{"compound": "pristine RuAl(110)", "system": "Si atom (in H4NSi3; bonded to H and N, and to 2 Ru and 2 Al of the surface) of reacted trisilylamine (split into H4NSi3 (on Al and Ru) and 5 × H (on Ru)), θ = 1.00 nm⁻²", "method": "PBEsol ΔSCF on r²SCAN+rVV10 geometries", "remark": "not checked against measurements; other products may be lower", "shift in Si 2p3/2 binding energy from that of Si bonded to 3 H and N in SiH₃(NSi₂H₆) vapor, after adding the surface's pre-adsorption work function [eV]": -2.74}
{"compound": "silanol-terminated SiO₂ (α-cristobalite, (101) face) with 4.9 single ≡Si–OH sites per nm²", "system": "Si atom (in a molecule with no bond to the surface; bonded to O and 3 C) of intact adsorbed SiMe3(OMe), θ = 0.61 nm⁻²", "method": "HSE06 ΔSCF on r²SCAN+rVV10 geometries", "remark": "not checked against measurements", "core-level Si 2p3/2 binding-energy shift (relative to Si bonded to O and 3 C in gaseous SiMe3(OMe)) [eV]": 0.17}
{"compound": "hydroxyl-covered (0001) face of alpha-Al₂O₃ bearing 15.3 bridged OH groups per square nanometre", "system": "Si atom (bonded to 3 Cl and Si, and to O of the surface) of intact adsorbed Si2Cl6, θ = 0.73 nm⁻²", "method": "PBEsol ΔSCF on r²SCAN+rVV10 geometries", "remark": "not checked against measurements; partly dissociated, with a bond stretched by over 18%; a bond of the surface opens", "Si 2p3/2 XPS chemical shift referenced to the Si atom bonded to Si and 3 Cl in the free Si₂Cl₆ molecule [eV]": -2.94}
{"compound": "bare, unpassivated (001) surface of the C54 polymorph of TiSi₂", "system": "Si atom (bonded to 3 Cl and Si) of intact adsorbed Si2Cl6, θ = 0.64 nm⁻²", "method": "r²SCAN ΔSCF on r²SCAN+rVV10 geometries", "remark": "not checked against measurements; the thin slab distorts; the surface is metastable, as it has a lower form; partly dissociated, with a bond stretched by over 18%; at best metastable, as a reacted form is lower; a bond of the surface opens", "Si 2p3/2 binding energy shift with respect to Si bound to 3 Cl and another Si in gaseous Si₂Cl₆ (adsorbate-free surface's work function added) [eV]": -3.15, "ΔBE_initial(Si 2p3/2) vs Si bonded to 3 Cl and Si in gas-phase Si₂Cl₆ (adsorbate-free surface WF added) [eV]": -0.53, "Si 2p3/2 final-state shift vs. Si bonded to 3 Cl and one Si in gas-phase Si₂Cl₆ after addition of the adsorbate-free substrate's work function [eV]": -2.62}
{"compound": "(0001) face of beta-Si₃N₄ bearing 6.0 NH₂ and 6.0 NH species per square nanometre", "system": "Si atom (in H7HfIN3Si; bonded to 2 H, N and I) of the adsorbed product of the step Hf-N-H* + SiH2I2 → Hf-N-SiH2I* + HI (earlier: HfCl4 binds at N-H and loses Cl as HCl, then NH3 replaces the grafted group's Cl with NH2, releasing HCl (three times)), θ = 0.67 nm⁻²", "method": "HSE06 ΔSCF on r²SCAN+rVV10 geometries", "remark": "not checked against measurements; the product may have lower forms", "binding-energy shift ΔE_B of the Si 2p3/2 level from that of Si bound to 2 H and 2 I in gaseous SiH₂I₂ [eV]": -3.02}
{"compound": "bare Si(100) p(2×2) surface with tilted dimers", "system": "Si atom (in I2Si; bonded to 2 I, and to Si of the surface) of reacted SiI4 (split into I2Si (on Si) and 2 × I (on Si)), θ = 0.85 nm⁻²", "method": "HSE06 ΔSCF on r²SCAN+rVV10 geometries", "remark": "not checked against measurements; other products may be lower", "XPS chemical shift of Si 2p3/2 vs. Si bonded to 4 I in SiI₄(g) [eV]": -3.00}
{"compound": "HfO₂ (amorphous, 6.7 surface OH per nm²)", "system": "Si atom (bonded to O and 3 C) of intact adsorbed SiMe3(OMe), θ = 0.84 nm⁻²", "method": "r²SCAN ΔSCF on r²SCAN+rVV10 geometries", "remark": "not checked against measurements; one small patch, and a learned potential made the glass", "core-level Si 2p3/2 binding-energy shift (relative to Si bonded to O and 3 C in gaseous SiMe3(OMe)) [eV]": -0.42, "initial-state part of the Si 2p3/2 shift (relative to Si bonded to O and 3 C in gaseous SiMe3(OMe)) [eV]": 0.64, "final-state (screening) part of the Si 2p3/2 shift (relative to Si bonded to O and 3 C in gaseous SiMe3(OMe)) [eV]": -1.06}
{"compound": "adsorbate-free Ru (0001) facet", "system": "Si atom (in C8H20N2Si; bonded to 2 N, and to 2 Ru of the surface) of reacted SiH2(NHtBu)2 (split into C8H21N2Si (on Ru) and H (on Ru)), θ = 0.63 nm⁻²", "method": "PBEsol ΔSCF on r²SCAN+rVV10 geometries", "remark": "not checked against measurements; other products may be lower", "core-level Si 2p3/2 binding-energy shift (relative to Si bonded to 2 H and 2 N in gaseous SiH2(NHtBu)2, after adding the adsorbate-free surface's work function) [eV]": -0.84}
{"compound": "adsorbate-free Mo (110) facet", "system": "Si atom (bonded to 2 N and 2 C) of intact adsorbed SiMe2(NMe2)2, θ = 0.89 nm⁻²", "method": "r²SCAN ΔSCF on r²SCAN+rVV10 geometries", "remark": "not checked against measurements; at best metastable, as a reacted form is lower; the hole is probably overscreened in this small cell", "core-level Si 2p3/2 binding-energy shift (relative to Si bonded to 2 N and 2 C in gaseous SiMe2(NMe2)2, after adding the adsorbate-free surface's work function) [eV]": 0.85, "final-state (screening) part of the Si 2p3/2 shift (relative to Si bonded to 2 N and 2 C in gaseous SiMe2(NMe2)2, after adding the adsorbate-free surface's work function) [eV]": -1.96}
{"compound": "clean m-ZrO₂(1̄11)", "system": "Si atom (bonded to 3 C and Cl) of intact adsorbed SiMe3Cl, θ = 0.75 nm⁻²", "method": "PBEsol ΔSCF on r²SCAN+rVV10 geometries", "remark": "not checked against measurements; at best metastable, as a reacted form is lower", "shift of the silicon 2p3/2 binding energy from that of silicon bonded to 3 C and one Cl in trimethylsilyl chloride vapour [eV]": -0.20}
{"compound": "pristine NiAl(110)", "system": "Si atom (bonded to 4 I) of intact adsorbed SiI4, θ = 1.08 nm⁻²", "method": "RPBE ΔSCF on r²SCAN+rVV10 geometries", "remark": "not checked against measurements; at best metastable, as a reacted form is lower; a charge-transfer final state, so the main line may lie higher", "ΔBE(Si 2p3/2) vs. Si bonded to 4 I in gas-phase SiI₄, after adding the work function Φ of the adsorbate-free surface [eV]": -2.74}
{"compound": "adsorbate-free Cu (111) facet", "system": "Si atom (bonded to N and 3 C) of intact adsorbed SiMe3(NMe2), θ = 1.14 nm⁻²", "method": "RPBE ΔSCF on r²SCAN+rVV10 geometries", "remark": "not checked against measurements; the hole is probably overscreened in this small cell", "core-level Si 2p3/2 binding-energy shift (relative to Si bonded to N and 3 C in gaseous SiMe3(NMe2), after adding the adsorbate-free surface's work function) [eV]": -0.12}